Computed values

1. α-AlF3(01-12) with one added AlF3 unit, added Al atom (originally bonded to 5 F) carrying 1 acac (the surface has 1 F fewer), 1.92 nm² cell: r2SCAN+rVV10 (remark: a state may be metastable) atomic charge of Al from Bader analysis 2.63 e, net Bader charge of all ligands -0.80 e, outward relaxation of the Al atom -0.20 angstrom, bond length from the Al atom to its nearest bonded surface atom 1.84 angstrom, number of unbroken bonds between the Al atom and the surface 4
2. fluorinated α-Al<sub>2</sub>O<sub>3</sub>(0001) with 10.2 F/nm², top Al atom (originally bonded to 3 F and 3 O) carrying 1 CH3 (the surface has 1 F fewer), in a rebuilt form of the surface, 1.37 nm² cell: r2SCAN+rVV10 (remark: a state may be metastable; the starting site has a lower form; the surface has many rebuilt forms, and lower ones may exist) atomic charge of Al from Bader analysis 2.49 e, net Bader charge of all ligands -0.69 e, outward relaxation of the Al atom 0.01 angstrom, bond length from the Al atom to its nearest bonded surface atom 1.82 angstrom, number of unbroken bonds between the Al atom and the surface 4